DFT results

Formula  Symmetry  System  Method  Remark  Result
Pd6TaCa  P4/mmm  -  r2SCAN  -  shear modulus 71 GPa; Young's modulus 184 GPa
Ga2SiSe  Pna21  (100) surface  r2SCAN  -  γ_surf 0.65 J m-2
TiSi2O6  C2  -  HSEsol  -  formation enthalpy -3.04 eV per atom
BaLiP  P63/mmc  (10-10) facet  r2SCAN  on (10−10), C next to Ba and Li, H to P  EFS(CH4 dissociation, adjacent fragments, r²SCAN) 0.38 eV
In7Rh5  I4mm  -  r2SCAN  -  formation enthalpy -0.39 eV per atom
Sc3Mg4Al  Immm  (011) surface  r2SCAN  -  γ_surf 1.07 J m-2
InNbO3  R-3  -  the study of doping limits (r2SCAN+rVV10, against HSE06's band edges)  -  EF − EV at the p-type doping limit -0.37 eV
Ga2ZnGeN4  I-42m  neutral Ga vacancy (VGa), in the gallium-rich limit  r2SCAN  -  formation enthalpy 7.39 eV